First-principles data

overall reaction IrF6(g) + 3 CH3CH(CH3)OH(g) → Ir(s) + 3 CH3C(CH2)OH(g) + 6 HF(g) by optB88-vdW//rev-vdW-DF2 (remark: this method missed its lab check, putting depositions too far uphill) → ΔE_elec of reaction -2.02 eV, Gibbs reaction energy at 200 °C, all gases at 1 bar each -5.82 eV, Gibbs reaction energy at 300 °C, all gases at 1 bar each -6.54 eV, Gibbs reaction energy at 400 °C, all gases at 1 bar each -7.27 eV
bare tungsten(110), reaction HfCl4 → HfCl3* + Cl* at a full inhibitor layer of (dimethylamino)trimethylsilane (bound by SiMe3(NMe2) → SiC5H14N* + ½ H2; 2.0 per nm²), less one molecule per cell,, 10 Pa gas pressure, 1.48 nm² cell by transition-state theory on r2SCAN+rVV10 (remark: not checked against measurements; with estimated vibrations) → Arrhenius activation energy at 250 °C, relative to the adsorbed state 0.32 eV, log10(A / s⁻¹) for the reaction from the adsorbed state at 250 °C 13.1, log10(k/s⁻¹) from the adsorbed state at 250 °C 10.0, log10 of the rate constant of the reverse reaction in s⁻¹ at 250 °C 11.9, log10 of the forward rate per site in s⁻¹ at 250 °C, ignoring the reverse reaction 4.1
F_i in amorphous InGaZnO4, fluoride site at q = -1, bond lengths F–Ga 1.90 Å and F–Zn 2.07 Å, EF at the CBM, referenced to ½F2 by HSE06 (relaxed in HSE06) (remark: a learned potential made the glass; not checked against measurements; one site in one model) → formation energy of the defect in the -1 charge state -3.02 eV
reaction Ru(dmbd)* + O* → Ru(CH3C(CH)C(CH2)CH3)* + OH* on Ru(10-11), dmbd: 2,3-dimethylbutadiene by non-spin-polarized r2SCAN+rVV10//rev-vdW-DF2 (remark: the same calculation in rev-vdW-DF2 missed its lab check; these minima needn't be the lowest) → Ea,fwd (from the adjacent pre-TS minimum) 1.181 eV, reverse reaction barrier, Eb,rev, from the minimum reached by downhill relaxation from the TS to the product side 0.422 eV
baddeleyite (O2Zr), H_i-H_i complex, lowest-energy configuration for each charge state by hybrid DFT (HSE06) (remark: the pair may not be bound; it may have changed its form; not checked against measurements) → CTL (+2/0) referenced to the valence band edge, +2% in-plane biaxial strain on (001) 3.537 eV
aqueous cleavage of the Sn-O bond of Sn(CH3)(OH)2-OSn(OH)2CH3 (a cluster model of a tin-oxo resist) by oxalic acid, 1 M etchant, 3 more waters treated explicitly, bond from the metal to the incoming group forms first by r2SCAN-D4/SMD//B3LYP-D4 (remark: this method missed its lab check; the metal has fewer neighbors than in many solids, so may react far more easily than its film; the metal may hold too few waters; ωB97M-V's barriers on metals are below measured ones; forms with a further bridge, which can be much lower, were left out) → activation free energy at 25 °C (largest rise from the reactants or any earlier minimum) 31.4 kJ/mol, base-10 logarithm of the per-bond Eyring rate in s⁻¹ at 25 °C and an etchant concentration of 1 mol L⁻¹ 7.3
diamond cubic Si (Fd-3m, #227), Ga_Si-Sn_Si complex, charge 0, spin 1/2, about C3v symmetry, nucleus: Si with 4 Si at 2.35 to 2.36 Å, 3.87 Å from the atom with the most spin, mean of 3 alike by DD-PBE0 on HSE06 geometries (remark: probably depends on the cell's size; the isotropic part lacks core polarization) → ²⁹Si isotropic hyperfine coupling constant -4.76 MHz, A_dip(²⁹Si) (A∥ = A_iso + 2A_dip) -3.74 MHz
single Na atom on unsupported 1H-phase WSe2 monolayer with one W atom removed by r2SCAN+rVV10 (remark: not checked against measurements; a trap on the path costs more to leave; from below, a trap on the path costs more to leave; leaving the opening costs more) → crossing barrier from the upper face to the lower face, with the landed adatom as initial state 1.04 eV, penetration barrier from below, relative to the landing site 1.04 eV
clean (10-10) surface of β-Si3N4, Hf atom (in Cl2Hf; bonded to 2 Cl, and to 3 N of the surface) of reacted HfCl4 (split into Cl2Hf (on N and Si) and 2 × Cl (on Si)), at a coverage of 0.76/nm² by HSE06 ΔSCF on r2SCAN+rVV10 geometries (remark: its lab check passed, but had no case like this; its calibration, in a metal, may not carry over; other products may be lower; less sure, as electrons probably drifted into a level that the hole pulls down; less sure for a transition metal in a compound) → Hf 4f7/2 core-level binding energy (CLBE, from the surface's pre-adsorption vacuum level, aligned to one measured peak) 23.00 eV
gaseous CuFCl⁺, triplet, cation of: chlorofluorocopper by B2GP-PLYP-D3(BJ)//ωB97X-D3(BJ) (remark: the singlet is spin-contaminated, so the true gap is probably about twice this; a ground state's spin is unsure) → electronic energy of the singlet state with respect to the triplet state 0.02 eV
ion-pair dissociation channel e⁻ + CHF2CHF2 → CHF2⁻ + CHF2⁺ + e⁻ (gas phase), parent molecule: 1,1,2,2-tetrafluoroethane by ωB97M-V//ωB97X-D3(BJ) (remark: not checked against measurements) → thermodynamic threshold (T = 0 K) 11.87 eV
wurtzite AlN, Zr_Al by r2SCAN with HSE06 band edges (remark: such peaks were too low in GaN; this method missed its lab check on levels) → PL band maximum ħω_max for radiative capture of a VBM hole in charge state 0 3.88 eV
amorphous In-Ga oxide (In:Ga = 1:2), Ga atom (neighbours O at 1.85, 1.86 and 1.86 Å; H at 1.53 Å; nearest metal Ga at 2.94 Å; 1.53 Å from the defect) at interstitial H (charge -1; as H on metal; nearest metals Ga at 1.5 Å, Ga at 2.1 Å, In at 2.8 Å, Ga at 2.8 Å and In at 2.9 Å) by LAK on r2SCAN geometries (remark: such values missed their lab check; a learned potential made the glass; usually not the lowest form at this charge) → ⁷¹Ga quadrupolar coupling constant C_Q -16.5 MHz, asymmetry parameter η of the electric field gradient tensor 0.51
the aqueous cleavage of the Si-O bond of Si(OH)3-OSiH3 (a cluster model of SiO2) by water, 6 further explicit waters, in pure water, an alternative to the lowest path found, associative path by PBE0-D3(BJ)/SMD//B3LYP-D4 (remark: this method missed its lab check) → activation free energy at 25 °C (largest rise from the reactants or any earlier minimum) 73.0 kJ/mol
the reaction CH2CCH* + O* → CHCCH* + OH* on Mo(110) by harmonic transition-state theory on rev-vdW-DF2 (remark: this method missed its lab check on barriers) → log10 of the forward rate constant in s⁻¹ at 200 °C, per site at unit coverages -1.8, log10 of the forward rate constant in s⁻¹ at 300 °C, per site at unit coverages 0.8, log10 of the forward rate constant in s⁻¹ at 400 °C, per site at unit coverages 2.6, log10 kb (s⁻¹ per site, unit coverages) at 300 °C 7.5
amorphous WO3 surface bearing 4.1 OH groups per square nanometer, a model of the native oxide on W metal, bis(ethylcyclopentadienyl)ruthenium adsorbed on a full inhibitor layer of bis(dimethylamino)dimethylsilane (bound by SiMe2(NMe2)2 + 2 H* → SiC4H13N* + C2H7N; 2.0 per nm²), less one molecule per cell,, A = 1.46 nm² per cell by rev-vdW-DF2//r2SCAN+rVV10 (remark: not checked against measurements; one patch of a glass that a learned potential made) → adsorption energy for molecular (undissociated) adsorption, negative if favorable -1.01 eV